Simulation summary

DFT-LDA gives the ZrTiSi₂(010) surface in Pmc2₁ (slab thickness = 5.1 Å) a D(E) averaged from about 0.2 eV below to about 0.2 eV above E_F of 1.200 states/eV per atom.